Calculated properties

We ran DD-r²SCAN on B replacing Si (B$_\text{Si}$) in sinoite (disilicon dinitride oxide) (spin magnetic moments of 1 and 0 μB in charge states 0 and -1, respectively) (remark: the carrier changes its orbital on the way; such barriers missed their lab check, and real ones can be far lower) and found that its non-radiative hole-capture barrier by Marcus theory, starting from charge state -1 is 0.15 eV. We ran HSE06 ΔSCF on r²SCAN+rVV10 geometries on a C atom (in C2H5; bonded to 2 H and C, and to Ga of the surface; one of 2 alike) of reacted AlEt3 (split into C2H5Al (on Ga and N) and 2 × C2H5 (on Ga)) on bare GaN (10-10) substrate (areal coverage of 1.01 per square nanometer) (remark: not checked against measurements; other products may be lower) and found that its ΔE$_{B}$(C 1s) with C bonded to 2 H, C and Al in gas-phase AlEt3 as zero is -0.83 eV.